DFT results

We ran DFT (PBEsol) on a rocksalt LiH(110) slab (film thickness 14.1 Å) and found that its electron affinity is 1.48 eV.
When neutral antisite S on the Sb sublattice (6-fold site) in Sb2SSeTe (R3m, rhombohedral) (35-atom supercell, referenced to the pure elements) is calculated with PBE+D3 (remark: doubtful: it includes the strain energy of another functional's geometry), the ΔE$_f$ is 1.64 eV.
We ran hybrid DFT (HSE06) on a NaLiCl$_2$(110) slab (No. 123) (film thickness 5.4 Å) and found that its calculated min. direct gap is 6.643 eV.
We ran r2SCAN+rVV10 on a CuAu-type NaBi(110) slab (film thickness 4.8 Å) (remark: doubtful: it includes the strain energy of another functional's geometry) and found that its surface energy γ is 0.34 J/m².
When a CoNiSi$_4$(100) slab (No. 59) (film thickness 3.8 Å) is calculated with DFT (PBEsol), the density of states N(E) averaged over approximately E$_F$ ± 0.2 eV is 0.437 states/eV per atom.
We ran DFT (PBEsol) on a neutral O vacancy (next to 1 Ge) in Hf2GeSiO8 (I-4) (24-atom cell, from the pure elements) and found that its ΔE$_f$ is 3.94 eV.
When an Al$_6$As$_4$SbP(010) slab (No. 8) (film thickness 6.1 Å) is calculated with DFT (PBE), the mean NN distance is 2.455 angstrom, the separation of the film's two opposite outermost atomic planes is 4.529 angstrom and the minimum distance between any two atoms is 2.424 angstrom.
When a MoPt2-type VPt$_2$(010) slab (No. 71) (film thickness 7.6 Å) is calculated with DFT (r2SCAN), the electron work function is 4.80 eV.